First-principles data

1. Al3GaAs4 in P-43m: GFN1-xTB (tight binding) energy relative to the composition-weighted average of AlAs and GaAs in their F-43m forms -22.56 meV/atom